* rhombohedral Bi2Te3 (space group R-3m), nitrogen atom occupying a tellurium lattice site, Wyckoff position 6c, coordinated by 3 Bi and 2 Te at 3.36 Å on average: DD-RSH-CAM nearest-neighbor N-Bi distance (charge state -1) 2.23 Å, N off-site displacement, q = -1 0.97 Å